ordered Sn₀.₅Ge₀.₅O (P4mm) | MACE-MPA-0 (machine-learned potential) (remark: doubtful: it includes the strain energy of another functional's geometry) | relative energy E_rel (reference: P4/nmm ordering): 7.473 meV atom⁻¹